First-principles data

molybdenum dichloride dioxide (space group Fmm2, orthorhombic); r2SCAN+rVV10; shear modulus: 15 GPa; Young's modulus: 38 GPa
YZrAu2 (space group Fm-3m, cubic); PBE; shear modulus: 19 GPa; Young's modulus: 54 GPa
zirconium tetrafluoride (space group I41/amd, tetragonal), spin-unpolarized; r2SCAN; shear modulus: 45 GPa; Young's modulus: 116 GPa
CaAu2 (space group Imma, orthorhombic); PBE; shear modulus: 14.2 GPa; Young's modulus: 40 GPa
CsAgHgO2 (space group C2/c), no spin; r2SCAN+rVV10; shear modulus: 9 GPa; Young's modulus: 24 GPa
AlMoO4 (space group C2/m, monoclinic); r2SCAN+U; shear modulus: 146.5 GPa; Young's modulus: 369 GPa
BaHgSe2 (space group I4/mcm, tetragonal); r2SCAN+rVV10; shear modulus: 16 GPa; Young's modulus: 41 GPa
Gd2Pd4PtHg (space group P4/mmm, tetragonal); r2SCAN; shear modulus: 44 GPa; Young's modulus: 119 GPa
Ti3ZnGa6 (space group Cmmm, orthorhombic); r2SCAN; shear modulus: 71 GPa; Young's modulus: 176 GPa
B2 GdZn; r2SCAN; shear modulus: 32.3 GPa; Young's modulus: 82 GPa
Cu2Be4S3 (space group P-4m2); PBE; shear modulus: 36 GPa; Young's modulus: 96 GPa
IrSbAs (space group P21/c); r2SCAN; shear modulus: 98 GPa; Young's modulus: 240 GPa
L12 ScGa3 (space group Pm-3m, cubic); r2SCAN; shear modulus: 40 GPa; Young's modulus: 103 GPa
Li4BeZnGe2 (space group P-6m2, hexagonal); r2SCAN; shear modulus: 45.6 GPa; Young's modulus: 104 GPa
Pb2Pt5O12 (space group R-3); r2SCAN+rVV10; shear modulus: 23.1 GPa; Young's modulus: 60.7 GPa
K2ZnO2 (space group Ibam); r2SCAN; shear modulus: 15 GPa; Young's modulus: 40 GPa
CsNa2TaSe4 (space group I-42m, tetragonal); r2SCAN+rVV10; shear modulus: 7.3 GPa; Young's modulus: 20 GPa
LiSi2N3 (space group Cmc21, orthorhombic); r2SCAN; shear modulus: 132 GPa; Young's modulus: 314 GPa
EuNiGe (space group P21/c, monoclinic); r2SCAN; shear modulus: 28 GPa; Young's modulus: 74 GPa
monoclinic dicopper tin trisulfide; r2SCAN; shear modulus: 29 GPa; Young's modulus: 78 GPa
V4Zn5 (space group I4/mmm, tetragonal); r2SCAN; shear modulus: 59 GPa; Young's modulus: 151 GPa
V2CrBC2 (space group Cmcm, orthorhombic); r2SCAN; shear modulus: 196 GPa; Young's modulus: 475 GPa
GdAuIn (space group P-62m, hexagonal); r2SCAN; shear modulus: 41 GPa; Young's modulus: 106 GPa
rhombohedral bismuth ferrite (space group R3c, rhombohedral); r2SCAN; shear modulus: 37 GPa; Young's modulus: 99 GPa